At the r2SCAN+D4 level, Al6Se5S (space group P3m1) (at 2 GPa) shows a mean electron effective mass of 0.43 m_e. At the DFT (r2SCAN) level, Ge4Si3C (space group R3m) (+3% biaxial strain in the (11-20) plane, other dimensions held) shows a mean distance to the nearest neighbour of 2.248 Å, a shortest distance from Ge to its first shell of neighbours of 2.270 Å and a longest distance from Ge to its first shell of neighbours of 2.534 Å. At the hybrid DFT (HSE06) level, K4HF3 (space group Pm-3m) shows a volume of 20.0 Å³/atom. According to MACE-MPA-0 (machine-learned potential), YRu3AlSn (space group P63/mmc) (+3.6% biaxial strain in the (0001) plane) has an energy relative to the unstrained cell of 20.62 meV/atom and a mean in-plane stress, positive in tension of 4.686 GPa. According to MACE-MPA-0 (machine-learned potential), Fe5Pt4Mn (space group P4/mmm) has a volume of 13.5 Å³/atom. At the hybrid DFT (HSE06) level, CsGaTe₂ (space group Ama2) shows a formation energy of -0.84 eV/atom. At the DFT (LDA) level, Sn5SiC4 (space group Cm) (at 8 GPa) shows a density of states within about 0.2 eV of the Fermi level of 0.312 states/eV per atom. At the DFT (LDA) level, Y5NiSe4 (space group I4/m) (+1.6% biaxial strain in the (001) plane) shows a density of states within about 0.2 eV of the Fermi level of 0.744 states/eV per atom. At the PET-OMAD-S+D3(BJ) (machine-learned potential) level, C4H10Se (space group P21) shows a lowest optical phonon at the zone centre (negative if imaginary) of 50.23 cm⁻¹. According to PET-OMAD-S (machine-learned potential), YNiAl₃ (space group Pnma) (+1.5% uniaxial strain along [010], other dimensions held) has an energy relative to the unstrained cell of 1.973 meV/atom and a uniaxial stress, positive in tension of 2.416 GPa. At the DFT (PBEsol) level, Ta3CrAl2C2 (space group P3m1) shows a formation energy of -0.46 eV/atom. According to r2SCAN+D3(BJ), Cd₅HgS₃Se₃ (space group P3m1) has a formation energy of -0.67 eV/atom. According to MACE-MPA-0 (machine-learned potential), Sn₃As₂Se₃Te₃ (space group C2/m) has a lowest optical phonon at the zone centre (negative if imaginary) of -110.7 cm⁻¹. According to MACE-MPA-0 (machine-learned potential), SrCaLa₂CoTe₂O₁₂ (space group R3) has an elastic constant C44 of 45.62 GPa, a Poisson's ratio (Hill average) of 0.303, a longitudinal speed of sound in a polycrystal of 5.385 km/s, a transverse speed of sound in a polycrystal of 2.861 km/s and an elastic Debye temperature of 402.5 K. At the r2SCAN+D3(BJ) level, C30H20OTe (space group P-1) shows a bulk modulus of 10 GPa. According to DFT (r2SCAN), Au₃AgSn₃ (space group Cm) (+1% biaxial strain in the (100) plane, other dimensions held) has a density of states within about 0.2 eV of the Fermi level of 0.356 states/eV per atom, an energy relative to the unstrained cell of 2.257 meV/atom and a mean in-plane stress, positive in tension of 1.575 GPa. According to DFT (r2SCAN), ScBiSe3 (space group P21/m) has a bulk modulus of 29 GPa. According to PBEsol+D3, K₅AgO₂Se (space group P4/mmm) (-1% uniaxial strain along [001]) has a mean electron effective mass of 0.47 m_e. At the DFT (PBEsol) level, LiAgAlInS₄ (space group I-4) shows a volume of 21.5 Å³/atom. According to vdW-DF-C09, Pt₃TeSSe₄ (space group P3m1) has a density of states within about 0.2 eV of the Fermi level of 0.263 states/eV per atom. Experimentally, Na2SeO4 (orthorhombic, Fddd) has a formation enthalpy of -1080 kJ/mol (298 K). At the DFT (LDA) level, Na2SeO4 (space group Cmcm) (remark: doubtful: it includes the strain energy of another functional's geometry) shows a formation energy of -1.55 eV/atom. At the rev-vdW-DF2 level, C₁₆H₄F₁₀N₄ (space group P-1) (at 2 GPa) shows a mean electron effective mass of 2.55 m_e. According to PET-OMat-S (machine-learned potential), WCo₆ (space group I4/mmm) has an elastic constant C44 of 147.0 GPa, a Poisson's ratio (Hill average) of 0.302, a longitudinal speed of sound in a polycrystal of 5.521 km/s, a transverse speed of sound in a polycrystal of 2.942 km/s and an elastic Debye temperature of 432.2 K. According to DFT (r2SCAN), Mg₂HgCdTe₄ (space group P3m1) has a formation energy of -0.71 eV/atom. According to MS-PBEl, HfPtO₄ (space group Cmmm) (started as Cmmm) (remark: doubtful) has a mean electron effective mass of 0.38 m_e. According to DFT (LDA), HfFePd₆ (space group P4/mmm) (-1.6% biaxial strain in the (001) plane) has a volume of 14.2 Å³/atom. According to optB86b-vdW, Fe₄Ga₃Ge (space group P4/mmm) has a calculated band gap of 0.00 eV. At the hybrid DFT (HSE06) level, MgCd3S3Te (space group P3m1) shows a calculated smallest direct gap of 0.870 eV. At the rSCAN level, ScHf₂VC₄ (space group P2/m) shows a calculated band gap of 0.00 eV. At the PET-OMat-S (machine-learned potential) level, CsKGe₂Bi₂ (space group P3m1) shows a shear modulus (Hill average) of 10.10 GPa, a Young's modulus (Hill average) of 25.76 GPa, an elastic constant C11 of 31.50 GPa, an elastic constant C12 of 12.07 GPa, an elastic constant C13 of 13.41 GPa and an elastic constant C33 of 31.38 GPa. At the MACE-MPA-0 (machine-learned potential) level, La₄In₂O (space group I4/mmm) shows a lowest optical phonon at the zone centre (negative if imaginary) of 39.83 cm⁻¹. According to OFR2, VPt₃Zn₂ (space group P4/mmm) has a density of states within about 0.2 eV of the Fermi level of 0.530 states/eV per atom.